First-principles data

MgCu2-type Al2Lu
functional: RPBE + Boltzmann transport
remark: the same calculation in r2SCAN missed its lab check
phonon-limited resistivity at 295 K: 23.0 μΩ cm
phonon-limited resistivity at 373 K: 29.6 μΩ cm
phonon-limited resistivity at 673 K: 51.9 μΩ cm

splitting of AlH2(N(CH3)3)* into AlH2* and N(CH3)3* on the Al/Ir termination of IrAl(110)
functional: harmonic transition-state theory on optB88-vdW//rev-vdW-DF2
remark: the same calculation in rev-vdW-DF2 missed its lab check on barriers; a bond is so stretched that an adsorbate may be little more than its pieces; only an estimate, as no saddle converged
log10 of the forward rate constant in s⁻¹ (200 °C): 5.4
log10 of the forward rate constant in s⁻¹ (300 °C): 6.9
log10 of the forward rate constant in s⁻¹ (400 °C): 8.0
log10 of the backward rate constant in s⁻¹ (300 °C, per site at unit coverages): 7.8